PBEsol on HSE06 geometries run on monoclinic ZrO2 (space group P21/c), interstitial Zr, charge +3, spin 1/2, about C1 symmetry, nucleus: Zr with 7 O at 2.03 to 2.38 Å and 1 Zr at 2.57 Å, part of the defect and with the most spin (remark: not checked against measurements) finished: ⁹¹Zr quadrupole coupling constant C_Q = -70.0 MHz
r2SCAN on HSE06 geometries run on diamond cubic Si, Zr_{i}, charge +1, spin 3/2, about Td symmetry, nucleus: Zr with 10 Si at 2.52 to 2.81 Å, part of the defect and with the most spin (remark: not checked against measurements) finished: ⁹¹Zr quadrupole coupling constant C_Q = 0.00 MHz
HSE06 hybrid DFT run on HfZrO4 (space group Pc, No. 7), N_{O}, polar orthorhombic phase, Hf and Zr in alternate (001) planes, charge 0, spin 1/2, on the O site with 2 Hf and 1 Zr at a mean 2.11 Å, about C1 symmetry, nucleus: Zr with 6 O at 2.04 to 2.29 Å and 1 N at 2.20 Å, 2.2 Å from the atom with the most spin (remark: this charge is never the stable one) finished: ⁹¹Zr quadrupole coupling constant C_Q = 15.6 MHz, asymmetry parameter η = 0.85, atomic spin population (Voronoi partitioning) = -0.007 electrons, atomic s spin population ρ_s (PAW sphere) = -0.003 electrons, d-projected spin magnetization within the atom's PAW sphere = -0.007 electrons, f-projected spin magnetization within the atom's PAW sphere = 0.001 electrons
HSE06 hybrid DFT run on ZrSiO4 (space group I41/amd), vacancy of Zr, charge -3, spin 1/2, about Cs symmetry, nucleus: Zr with 8 O at 2.10 to 2.31 Å, 4.22 Å from the atom with the most spin (remark: this charge is never the stable one; the state is in doubt) finished: ⁹¹Zr quadrupole coupling constant C_Q = -27.0 MHz, asymmetry parameter η = 0.41, atomic spin population (Voronoi partitioning) = 0.000 electrons